| crystal | case | theory | ¹³C isotropic hyperfine parameter a_iso [MHz] | ¹³C anisotropic hyperfine parameter b (A∥ = a + 2b) [MHz] | Voronoi spin population of the atom [electrons] |
|---|---|---|---|---|---|
| 4H-silicon carbide | pair made of a Si vacancy defect and a C-on-Si antisite defect, 4H polytype, charge -1, spin 3/2, on the hexagonal site of Si and the quasi-cubic site of Si, about Cs symmetry, nucleus: C with 4 C at 1.57 to 1.69 Å, part of the defect, 1.57 Å from the atom with the most spin | DD-PBE0 on HSE06 geometries | -8.89 | 0.35 | -0.008 |